DFT results

MgZrPd6 [P4/mmm] / r²SCAN / R(450 nm): 59 % / R(550 nm): 62 % / R(633 nm): 58 % / R(650 nm): 57 %
Y6GaAs2Se3 [C2/m] / r²SCAN / R(450 nm): 29 % / R(550 nm): 26 % / R(633 nm): 29 % / R(650 nm): 30 %
CuPdNb [I4mm, tetragonal] / r²SCAN / R(450 nm): 52 % / R(550 nm): 60 % / R(633 nm): 68 % / R(650 nm): 68 %
CaRuPd2Ga4 [R-3m] / r²SCAN / R(450 nm): 43 % / R(550 nm): 55 % / R(633 nm): 53 % / R(650 nm): 52 %